Within RPBE, grain boundary diffusion of Ni along the Σ5 (310)[001] symmetric tilt grain boundary in fcc Rh (remark: the same calculation in r2SCAN missed its lab check) is found to have a segregation energy from its most stable site in bulk Rh (negative if bound) of -0.17 eV.